- rhombohedral Ir3Zn2 in R-3m, No. 166, (10-11) face, film 4.7 angstroms in thickness: PBEsol work function 4.9 eV
- hexagonal Zr3Co2PdAl3 in P-62m, No. 189, (10-10) face, film 18.0 angstroms in thickness: HSE06 work function 3.8 eV
- Nb4SiBi2, (100) film, about 10 Å thick (on the ordered crystal's own axes), with Ta for the outermost Nb: r2SCAN work function 4.4 eV
- CaMg5Ag2 in Immm, (100) surface, 7.2 Å film: PBEsol work function 3.4 eV
- monoclinic Cu2Ni3Sn2 in Cm, No. 8, (010) face, film 3.9 angstroms in thickness: HSE06 work function 4.4 eV
- Mg2Pd4Sn3, (001)-oriented slab, ~9 Å thick ({0001} of the parent hexagonal lattice): HSE12s work function 4.8 eV
- Zr5NO2 in C2/c, (110) surface, 9.8 Å film: MVS work function 3.2 eV
- tetragonal PdAu2In in I-4m2, No. 119, (100) face, film 10.3 angstroms in thickness: r2SCAN work function 4.7 eV